DFT results

Within r2SCAN, KPF6Kr2 (space group Fm-3m, no. 225) is found to have an E_f of -2.38 eV atom⁻¹.